DFT results

Q: What does SCAN give for Ga$_3$AlPAs$_3$ (Pmm2) (-1.5% uniaxial strain along [100])?
A: The atomic volume is 22.0 Å3/atom.

Q: What does GGA-PBEsol give for CdSnSTe (Cm) (at 4.5 GPa)?
A: The atomic volume is 23.4 Å3/atom.